Simulation summary

crystal & symmetry & system & method & remark & result & measured \\
\hline
TaNi2In & Fm-3m & - & GGA-PBEsol & - & volume 14.2 Å³ per atom & - \\
TiW3 & Fm-3m & - & GGA-PBEsol & - & volume 15.5 Å³ per atom & - \\
LiAgTe (lithium silver telluride) & #67 & - & HSE & - & theoretical smallest direct gap 3.128 eV & - \\
RbSrCaO6I & #146 & at 10 GPa & r²SCAN & - & theoretical band gap 4.06 eV & - \\
WTiC2 (tungsten titanium carbide) & #38 & - & r²SCAN & - & resistivity at 300 K 81.4 μΩ cm & - \\
PbZn3Se2STe & Cm & - & HSE & - & formation energy -0.64 eV per atom & - \\
Ni3PdSi8 (nickel palladium silicide) & #221 & - & PET-OMAD-S (machine-learned potential) & - & shear modulus (Hill average) 32.78 GPa; Young's modulus (Hill average) 91.34 GPa; highest zone-centre vibration of the computed cell 392.2 cm⁻¹; energy of mixing from NiSi2 and PdSi2 in the Fm-3m structure 14.22 meV/atom; Poisson's ratio (Hill average) 0.393; longitudinal speed of sound in a polycrystal 6.050 km/s & - \\
Pb2S3 (lead sulfide) & #12 & - & HISS+SOC & doubtful: the gap is so narrow that the bands may be crossed or inverted & theoretical smallest direct gap 0.061 eV & - \\
CaN6 (calcium nitride) & #11 & - & r2SCAN+SOC & - & formation energy -0.17 eV per atom & CaN6 (Fddd): formation enthalpy 3.5 kcal/mol (298 K) \\
Ga2AlNP2 & #156 & (0001) in-plane biaxial strain of +3% & PBEsol+D3 & - & volume 17.9 Å³ per atom & - \\
TiIr2Al intermetallic & #139 & - & OFR2 & - & formation energy -1.02 eV per atom & - \\
SrRh2GeP & #107 & - & optB88-vdW & doubtful: it relaxed to a cell whose proportions differ from the given one's by over 8% & volume 19.1 Å³ per atom & - \\
Sr2InRh3O8 & R3m & - & mBEEF & - & formation energy -1.75 eV per atom & - \\
Sr4SSe3 & #47 & - & r²SCAN & - & static dielectric constant 10.7 & - \\
Hf3Fe2Ni & P4/mmm & - & BLYP & - & density of states within about 0.2 eV of the Fermi level 0.835 states/eV per atom & - \\
MgTiCu2 & P4/mmm & - & HSE & - & theoretical band gap 0.00 eV & - \\
MoNi2 intermetallic & #191 & - & r²SCAN & - & density of states within about 0.2 eV of the Fermi level 0.829 states/eV per atom; mean Fermi velocity 4.203 10⁵ m/s; shear modulus (Hill average) 98.94 GPa; Young's modulus (Hill average) 262.9 GPa; elastic constant C11 422.6 GPa; elastic constant C12 205.8 GPa & - \\
CuZn2Ge (copper zinc germanide) & #194 & - & r²SCAN & - & formation energy 0.16 eV per atom & - \\
zinc-blende magnesium selenide & - & - & LDA & without LO-TO splitting & highest zone-center phonon frequency 280 cm⁻¹ & - \\
Cd2Zn2SSe3 & P3m1 & - & M05-2X & - & theoretical band gap 4.28 eV & - \\
bismuth tetratitanate & #12 & +0.5% uniaxial strain parallel to [010] & PET-OMAD-S (machine-learned potential) & - & lowest optical phonon at the zone centre (negative if imaginary) -32.98 cm⁻¹ & - \\
Mg2Zn4Se5Te & #156 & - & r2SCAN+SOC & - & hole mass (harmonic mean over directions) 0.302 m_e & - \\
InGa4Sb2P3 & Cm & - & r2SCAN+D3(BJ)-ATM & - & volume 24.2 Å³ per atom & - \\
AgCdGaSe3 (silver cadmium gallium selenide) & #8 & - & r2SCAN+D3(BJ)-ATM & - & volume 25.9 Å³ per atom & - \\
ZnCd2O3 (zinc cadmium oxide) & #36 & - & GGA-PBEsol & - & shear modulus (Hill average) 22.40 GPa; Young's modulus (Hill average) 63.14 GPa; highest zone-centre vibration of the computed cell 512.4 cm⁻¹; energy of mixing from ZnO and CdO in the P63mc structure 0.145 meV/atom; Poisson's ratio (Hill average) 0.410; longitudinal speed of sound in a polycrystal 4.754 km/s & - \\
Cd2Hg2Se3Te & #160 & - & PBEsol+D3 & without LO-TO splitting & highest zone-center phonon frequency 214 cm⁻¹ & - \\
Fr3CsPt2H4 (francium cesium platinum hydride) & #38 & +3% biaxial strain parallel to (100), zero out-of-plane strain & GGA-PBEsol & - & energy relative to the unstrained cell 4.777 meV/atom; mean in-plane stress, positive in tension 0.900 GPa & - \\
RuRh3 intermetallic & #187 & - & r²SCAN & - & density of states within about 0.2 eV of the Fermi level 1.313 states/eV per atom; mean Fermi velocity 4.152 10⁵ m/s & - \\
W2SeS2Te & #8 & - & LDA & - & theoretical band gap 0.53 eV & - \\
InGa2P2Sb & Imm2 & -1.5% uniaxial strain along [010] & GGA-PBEsol & - & energy relative to the unstrained cell 1.726 meV/atom; uniaxial stress, positive in tension -1.522 GPa & - \\
Cd2SeTe & I-42d & at 1.5 GPa & SevenNet-0+D3(BJ) (machine-learned potential) & - & volume 30.6 Å³ per atom & - \\
TiZn2 intermetallic & #164 & with the lattice vectors of ScZn2 & optB86b-vdW & - & density of states within about 0.2 eV of the Fermi level 0.725 states/eV per atom & - \\